Formula, Space group, Method, Theoretical bandgap [eV]
LaNbO₆Sr₂, Pmm2, TPSS, 2.64